Simulation summary

We ran r2SCAN on Hf8C4N (space group R-3m) and found that its absorptive part of the interband relative permittivity at 3 eV is 9.3 and its absorptive part of the interband relative permittivity at 5 eV is 7.3. When Ag4In2Al (space group Cm) is calculated with r2SCAN, the unscreened Drude plasma energy is 7.05 eV, the smallest eigenvalue of the unscreened plasma frequency tensor is 6.61 eV, the lowest bulk plasmon energy is 9.91 eV, the −ε_1/ε_2 at 633 nm is 1.1, the percentage of solar radiation absorbed by an opaque slab is 19 % and the fraction of daylight transmitted by a 10-nm-thick film is 19 %. When EuLu2Po4 (space group P2/m) is calculated with r2SCAN+rVV10, the mean Bader atomic volume of europium is 22.3 Å³, the mean Bader atomic volume of lutetium is 16.7 Å³ and the mean Bader atomic volume of polonium is 49.5 Å³. When Sr5Cu2In (space group I4/mcm) is calculated with r2SCAN, the V_zz(Cu) is -2.33 ×10²¹ V/m², the η_Q(Cu) is 0.87, the Cu NQCC (absolute value) is 12.4 MHz and the highest Cu NQR frequency is 6.91 MHz.